DFT results

a single Ta adatom on Cu(110) under 3% of biaxial compression
functional: r2SCAN+rVV10
remark: not checked against measurements; the adatom is metastable, as it's lower once it enters or rearranges the surface; the adatom is partly embedded, or the surface buckles under it
ΔE_hop, easy direction: 0.384 eV
activation energy for adatom hopping in the second easiest direction: 2.561 eV
E_exch, barrier for swapping with a top-layer atom: 0.174 eV

Os adatom on Pt(111)
functional: PBEsol
remark: the same calculation in r2SCAN+rVV10 missed its lab check on barriers
ΔE_hop, easy direction: 0.387 eV

a single W adatom on Ti(0001) under 3% of biaxial tension
functional: PBEsol
remark: not checked against measurements; functionals disagree on its spin
ΔE_hop, easy direction: 0.161 eV
E_exch, barrier for swapping with a top-layer atom: 0.214 eV

isolated Ga adatom on a 1T-HfS₂ monolayer
functional: r2SCAN+rVV10
remark: this method missed its lab check on barriers; may depend on the cell and k-mesh
ΔE_hop, easy direction: 0.125 eV

isolated Sb adatom on a 1T-ZrS₂ monolayer
functional: PBEsol
remark: the same calculation in r2SCAN+rVV10 missed its lab check on barriers
ΔE_hop, easy direction: 0.401 eV

a single P adatom on Au(111)
functional: RPBE
remark: the same calculation in r2SCAN+rVV10 missed its lab check on barriers
ΔE_hop, easy direction: 0.358 eV

Re adatom on Mo(110)
functional: PBEsol
remark: the same calculation in r2SCAN+rVV10 missed its lab check on barriers
ΔE_hop, easy direction: 0.805 eV

a single Y adatom on W(110)
functional: r2SCAN+rVV10
remark: this method missed its lab check on barriers
ΔE_hop, easy direction: 0.286 eV

Re adatom on Al(111)
functional: r2SCAN+rVV10
remark: this method missed its lab check on barriers; the adatom is metastable, as it's lower once it enters or rearranges the surface; functionals disagree on its spin
ΔE_hop, easy direction: 0.280 eV
E_exch, barrier for swapping with a top-layer atom: 0.100 eV

isolated Mo atom adsorbed on Rh(111) covered by two pseudomorphic Co overlayers
functional: r2SCAN+rVV10
remark: not checked against measurements; it's partly embedded in the top layer; functionals disagree on its spin; the added element's arrangement is assumed
ΔE_hop, easy direction: 0.545 eV
E_exch, barrier for swapping with a top-layer atom: 0.416 eV

a single Au adatom on Ru(10-10)
functional: r2SCAN+rVV10
remark: this method missed its lab check on barriers; the slab's magnetism may be an artefact
ΔE_hop, easy direction: 0.219 eV
activation energy for adatom hopping in the second easiest direction: 0.662 eV

Os adatom on Pd(111)
functional: r2SCAN+rVV10
remark: this method missed its lab check on barriers; functionals disagree on its spin; the slab's magnetism may be an artefact
ΔE_hop, easy direction: 0.130 eV

isolated Y adatom on the bare GaN(101̄0) surface
functional: rev-vdW-DF2
remark: the same calculation in r2SCAN+rVV10 missed its lab check on barriers; the adatom is metastable, as it's lower once it enters or rearranges the surface
ΔE_hop, easy direction: 0.897 eV
activation energy for adatom hopping in the second easiest direction: 2.979 eV

Bi_1 on monolayer MoTe₂
functional: r2SCAN+rVV10 in VASP
remark: this method missed its lab check on barriers
ΔE_hop, easy direction: 0.040 eV

isolated Si adatom on the bare InP(110) surface
functional: rev-vdW-DF2
remark: the same calculation in r2SCAN+rVV10 missed its lab check on barriers; a lower route may have been missed; the adatom is metastable, as it's lower once it enters or rearranges the surface
ΔE_hop, easy direction: 0.445 eV
activation energy for adatom hopping in the second easiest direction: 0.628 eV

a single Si adatom on Nb(110)
functional: r2SCAN+rVV10
remark: this method missed its lab check on barriers
ΔE_hop, easy direction: 0.525 eV

isolated Mn_ad on Ir(111) (biaxial tension, ε = 3%)
functional: r2SCAN+rVV10
remark: not checked against measurements; the program warned about an electronic state
ΔE_hop, easy direction: 0.221 eV